Compound; Symmetry; System; Method; Remark; Energy relative to the FM-initialized state [meV per Cr atom]
BaCrNbO6Sr; F-43m; ferromagnetic (111) planes stacked antiferromagnetically; DFT-HSE06; doubtful: it includes the strain energy of another functional's geometry; -13.53